NaNdFeWO6 (P21); hybrid DFT (HSE06) (remark: 4f moments left out); max abs(m) in Fe atomic spheres 3.43 Bohr magnetons
tetragonal La2Au3Al4Ge (P-4m2); DFT (r2SCAN); imaginary part of the dielectric constant due to interband transitions at 3 eV 13; imaginary part of the dielectric constant due to interband transitions at 5 eV 8.0
BaTe3S6 (Cmc21); r²SCAN+rVV10; energy separation ΔE to the next valence band 0.03 eV
hexagonal Mn3AsO8 (P63mc); r²SCAN+U; nearest-neighbour bond length d(As–O) 1.82 Å; nearest-neighbour bond length d(Mn–O) 1.88 Å
tetragonal Sc5Co4Ir (P4/mmm); DFT (r2SCAN); density of states at the Fermi level 0.25 per eV per atom
monoclinic Mg4Pt2In5 (P2/m); DFT (r2SCAN); plasma frequency 5.68 eV; rms Fermi velocity ⟨v_F²⟩^(1/2) 8.71 ×10⁵ m/s; ρλ 14.1 ×10⁻¹⁶ Ω m²; lowest free-carrier plasma energy 4.84 eV; largest intraband plasma frequency 6.31 eV; resistivity scaling figure of merit ρλ for the best axis 11.7 ×10⁻¹⁶ Ω m²
orthorhombic BaCu2AlSe4 (I222); r²SCAN+rVV10; Bader volume averaged over Ba sites 25.8 Å3; Bader volume averaged over Cu sites 16.0 Å3; Bader volume averaged over Al sites 5.9 Å3; Bader volume averaged over Se sites 32.6 Å3
orthorhombic ScHfPt2 (Cmcm); DFT (r2SCAN); Fermi-level DOS projected onto Sc 3d orbitals (per eV per Sc atom) 0.48; Fermi-level DOS projected onto Hf 5d orbitals (per eV per Hf atom) 0.63; Fermi-level DOS projected onto Pt 5d orbitals (per eV per Pt atom) 0.15
tetragonal SrMg9Au2 (I41/amd); DFT (r2SCAN); Bader volume averaged over Sr sites 23.5 Å3; Bader volume averaged over Mg sites 13.7 Å3; Bader volume averaged over Au sites 59.5 Å3
V2GaC (P63/mmc); DFT (r2SCAN); imaginary part of the dielectric constant due to interband transitions at 0.5 eV 40; imaginary part of the dielectric constant due to interband transitions at 0.75 eV 26; imaginary part of the dielectric constant due to interband transitions at 1 eV 28; imaginary part of the dielectric constant due to interband transitions at 1.25 eV 18; imaginary part of the dielectric constant due to interband transitions at 1.5 eV 16; imaginary part of the dielectric constant due to interband transitions at 2 eV 18
CaAu4Bi (F-43m); DFT (r2SCAN); ΔHf -0.43 eV atom⁻¹
LaMnZn11 (C2/m); DFT (r2SCAN) (remark: metallic, and in good metals electrons carry most of the heat); bulk/shear modulus ratio 1.61; longitudinal wave velocity 4.62 km s⁻¹; shear sound velocity 2.70 km s⁻¹; mean sound velocity vm 2.99 km s⁻¹; TD 354 K; minimum lattice contribution to the thermal conductivity 0.88 W m⁻¹ K⁻¹
orthorhombic Ag2TiSnS4 (Pmn21); DFT (r2SCAN); nearest-neighbour bond length d(Ti–S) 2.25 Å; nearest-neighbour bond length d(Ag–S) 2.57 Å; nearest-neighbour bond length d(Sn–S) 2.62 Å
triclinic C18H10Cl2O2S2 (P-1); r²SCAN + SOC; energy separation of the spin-split valence bands 0.00 meV; VB spin-splitting coefficient α 0.00 eV Å; SOC-induced conduction-band spin splitting 0.00 meV; CB spin-splitting coefficient α 0.00 eV Å
orthorhombic Ti3Ga2Sn (Cmmm); DFT (r2SCAN); nearest-neighbour spacing d(Ga–Ga) 2.75 Å; nearest-neighbour bond length d(Ti–Ga) 2.79 Å; nearest-neighbour bond length d(Ti–Sn) 2.88 Å
tetragonal AgCuIn2Te4 (I-4); r²SCAN+rVV10; energy separation ΔE to the next valence band 0.00 eV
trigonal GdCrIrO6 (P-31c); r²SCAN+U; mean Bader charge on gadolinium atoms 2.28 e; mean Bader charge on chromium atoms 1.95 e; mean Bader charge on iridium atoms 2.21 e; mean Bader charge on oxygen atoms -1.07 e
monoclinic C2Br2F4 (P21/c); r²SCAN+rVV10; formation energy relative to the convex hull 144 meV per atom; cohesive energy (E_coh) 3.87 eV atom⁻¹; mass per unit volume 3.14 g/cm^3
triclinic CaVP2O7 (P-1); r²SCAN+U; electron DOS effective mass 0.54 m_0; conduction-band effective DOS at 300 K 1e+19 per cm³; CB1–CB2 separation within the CBM spin channel 0.27 eV; DOS effective mass m*_DOS (holes) 22 m_0; effective density of states at the valence band edge at 300 K 2.7e+21 per cm³; energy separation to the next valence band of the same spin 0.00 eV
rhombohedral BaLa2Ir (R3m); DFT (r2SCAN); Bader volume averaged over Ba sites 53.6 Å3; Bader volume averaged over La sites 36.3 Å3; Bader volume averaged over Ir sites 37.0 Å3
Ba3Au3As2 (Cmcm); r²SCAN+rVV10; mean Bader charge on barium atoms 1.35 e; mean Bader charge on gold atoms -0.77 e; mean Bader charge on arsenic atoms -0.88 e
V2Si2O7 (P-1); r²SCAN+U; Bader volume averaged over V sites 8.7 Å3; Bader volume averaged over Si sites 2.7 Å3; Bader volume averaged over O sites 13.7 Å3
CaNiZn2 (Cmcm); DFT (r2SCAN); Vzz at the Ca nucleus 2.64 ×10²¹ V/m²; Ca-site field-gradient asymmetry parameter 0.88; size of the Ca NMR quadrupolar coupling CQ 2.61 MHz; highest pure quadrupole resonance frequency of calcium 0.512 MHz; Vzz at the Ni nucleus 2.00 ×10²¹ V/m²; Ni-site field-gradient asymmetry parameter 0.11
tetragonal BaMg2F6 (P4/mmm); DFT (r2SCAN); Ba 5p electron count per atom (filled states) 5.9; band center ε_5p − E_VBM of occupied Ba states -8.34 eV; F 2p electron count per atom (filled states) 5.8; band center ε_2p − E_VBM of occupied F states -1.26 eV
Hf4InAl (C2/m); DFT (r2SCAN); C_abs/V of a small sphere in water (400–700 nm) 13 μm²/μm³; C_abs/V of a small sphere in water (700–1350 nm) 4.9 μm²/μm³
rhombohedral Ba2PtGa (R3m); r²SCAN+rVV10; L* value 78; redness (a*) -5; CIELAB b* (+ yellow, − blue) 12; chroma C* 13
tetragonal NaLaRhH5 (P4/nmm); r²SCAN shifted to the HSE06 gap; n(0) 3.13; high-frequency relative permittivity 9.82; refractive index at 589 nm 2.27; zero-frequency electronic birefringence Δn(0) 0.133; optical birefringence at 589 nm 0.337; direct-transition absorption onset at α = 1 × 10⁴ cm⁻¹ 0.84 eV
rhombohedral RaAm(CO3)2F (R-3m); DFT (r2SCAN); volume per atom 13.1 Å^3/atom
triclinic C19H12BrN (P-1); r²SCAN+rVV10; Bader volume averaged over C sites 10.4 Å3; Bader volume averaged over H sites 6.6 Å3; Bader volume averaged over N sites 15.1 Å3; Bader volume averaged over Br sites 33.9 Å3
Nb5NiRu6 (Immm); DFT (r2SCAN); plasma frequency 2.60 eV; rms Fermi velocity ⟨v_F²⟩^(1/2) 2.43 ×10⁵ m/s; ρλ 19.7 ×10⁻¹⁶ Ω m²; lowest free-carrier plasma energy 2.28 eV; largest intraband plasma frequency 2.82 eV; resistivity scaling figure of merit ρλ for the best axis 14.3 ×10⁻¹⁶ Ω m²
orthorhombic SrPd6Cu6 (Immm); DFT (r2SCAN); Bader volume averaged over Sr sites 15.9 Å3; Bader volume averaged over Pd sites 17.0 Å3; Bader volume averaged over Cu sites 12.0 Å3
Ca4PdIn (C2/c); DFT (r2SCAN); mean Bader charge on calcium atoms 1.21 e; mean Bader charge on palladium atoms -2.03 e; mean Bader charge on indium atoms -2.80 e